Calculated properties

* trippkeite (copper(II) metaarsenite), biaxial ε∥ = +1.5%, (110) plane: r²SCAN+D3(BJ) lattice constant a 8.581 Å, lattice constant c 5.617 Å, density 4.456 g/cm³, mean distance to the nearest neighbour 1.814 Å, shortest distance from As to its first shell of neighbours 1.770 Å, longest distance from As to its first shell of neighbours 1.834 Å [expt.: unstrained CuAs2O4 (trippkeite, P42/mbc): a = 8.57 Å (X-ray powder diffraction), density = 4.49 g/cm³ (single crystal)]